{"formula": "reduced-density amorphous InGaZnO4 (ρ = 5.24 g cm⁻³)", "case": "O atom (neighbours Ga at 1.86 Å (which has 4 O), In at 2.03 Å (4 O), Zn at 2.14 Å (4 O); 2.02 Å from the defect) at an O vacancy holding one H (charge +1; as H on metal; the missing O was bonded to 1 In, 2 Ga and 1 Zn; nearest metals Ga at 2.0 Å, Ga at 2.0 Å, Zn at 2.1 Å, In at 2.4 Å and Zn at 3.7 Å)", "xc": "DFT (r2SCAN)", "remark": "not checked against measurements; a learned potential made the glass; the structure isn't a minimum in HSE06; without the cell's charged background, about 0.2 eV higher per unit of positive charge; with the core hole its sign may differ", "initial-state O 1s binding-energy shift (relative to its element's mean in the defect-free film) [eV]": 0.00, "initial-state O 1s binding-energy shift (relative to the same atom without the defect) [eV]": 0.81}
{"formula": "amorphous In-Ga-Zn oxide (In:Ga:Zn = 2:1:2)", "case": "O atom (bonded to 4 Zn; 3.07 Å from the defect) at interstitial H (charge -1; as H on metal; nearest metals Zn at 1.6 Å, In at 2.0 Å, Zn at 2.8 Å, Zn at 3.5 Å and Zn at 3.6 Å)", "xc": "DFT (r2SCAN)", "remark": "not checked against measurements; a learned potential made the glass; usually not the lowest form at this charge; without the cell's charged background, about 0.2 eV higher per unit of positive charge; with the core hole its sign may differ", "initial-state O 1s binding-energy shift (relative to its element's mean in the defect-free film) [eV]": -0.20, "initial-state O 1s binding-energy shift (relative to the same atom without the defect) [eV]": -0.04}